Computed values

| Compound | System | Method | Remark | Result |
|---|---|---|---|---|
| atomic N adsorbed on Ru(0001) precovered with 1.3 dmpd per nm² | 1.59 nm² cell, dmpd: 2,4-dimethylpentadienyl | RPBE//rev-vdW-DF2 | the same calculation in rev-vdW-DF2 missed its lab check on clean surfaces | energy of formation from NH<sub>3</sub>(g) and H<sub>2</sub>(g) 0.04 eV |
| SiH<sub>3</sub>SiH<sub>2</sub> on Si-terminated NiSi<sub>2</sub>(111) with 8.7 Cl atoms per nm² preadsorbed | 1.15 nm² cell | RPBE//rev-vdW-DF2 | the same calculation in rev-vdW-DF2 missed its lab check on clean surfaces; the surface itself rearranges; the layer rearranges into a higher form than its reference, and a lower one may exist | energy of formation from SiH<sub>4</sub>(g) and H<sub>2</sub>(g) 1.99 eV; change in adsorbate binding energy from the clean surface (positive = weakened, negative = strengthened) 2.13 eV |
| SiHCl2 adsorbed on Ni/Si-terminated NiSi(010) (axes b < a < c) | - | optB88-vdW//rev-vdW-DF2 | the same calculation in rev-vdW-DF2 missed its lab check; some starts fell apart, so it may be short-lived | formation energy w.r.t. HCl(g) + SiH<sub>4</sub>(g) + H<sub>2</sub>(g) -2.70 eV |
| fluorine substituting for oxygen in amorphous indium gallium oxide with In:Ga = 1:1 | at an O site originally bonded to Ga at 1.90 Å, Ga at 1.92 Å, In at 2.24 Å, Fermi level at the conduction band minimum, against ½F2 and ½O2 | DD-PBE0 | a learned potential made the glass; not checked against measurements; one site in one model; may include the glass's own relaxation | defect formation energy E^f[X^q] for q = +1 -0.56 eV |
| MoCl on Si-terminated Mo<sub>3</sub>Si(110) with 5.9 preadsorbed Si atoms per nm² | 1.35 nm² cell | rev-vdW-DF2 | this method missed its lab check on clean surfaces | reaction energy of formation from solid molybdenum, gaseous HCl and gaseous H<sub>2</sub> -0.48 eV; change in adsorbate binding energy from the clean surface (positive = weakened, negative = strengthened) 0.31 eV |
| V_O defect in amorphous In-Ga-Sn oxide, In/Ga/Sn = 4/1/1 | mean over sites, Fermi level at the conduction band minimum, against ½O2 | HISS | a learned potential made the glass; not checked against measurements; some of its traps are shallow in r2SCAN, and may ionise in a larger cell | defect formation energy E^f[X^q] for q = 0 3.83 eV |
| an O vacancy in amorphous In-Y oxide (In:Y = 5:1) | mean over sites, Fermi level at the conduction band minimum, against ½O2 | r2SCAN | a learned potential made the glass; not checked against measurements; some of its traps are shallow in r2SCAN, and may ionise in a larger cell; at some sites another trap is over 1 eV lower | defect formation energy E^f[X^q] for q = 0 3.85 eV |
| atomic H adsorbed on Mo(321) precovered with 3.6 N(CH3)2 per nm² | 1.11 nm² cell | rev-vdW-DF2 | this method missed its lab check on clean surfaces | E<sub>f</sub> [reference species: H<sub>2</sub>(g)] -0.83 eV; change in adsorbate binding energy from the clean surface (positive = weakened, negative = strengthened) -0.07 eV |